the (11-20) hexagonal MnRhAs surface (space group P6<sub>3</sub>mc) (film 6.0 angstroms in thickness) was studied in GGA-PBEsol, where its WF equals 4.63 eV. Within HSE, the (100) surface of BaPdCuSb2 (space group P4/nmm) (7.0 Å film) is found to have a WF of 4.07 eV. Y<sub>Bi</sub> (6-fold site) in pilsenite (Bi<sub>4</sub>Te<sub>3</sub>) (1/16 substitution) was studied in vdW-DF-cx (remark: doubtful: it includes the strain energy of another functional's geometry), where its energy of substitution equals -2.66 eV. Within HSEsol, the (001) orthorhombic IrGe<sub>4</sub> surface (space group Ccce) (film 5.7 angstroms in thickness) is found to have a WF of 4.28 eV.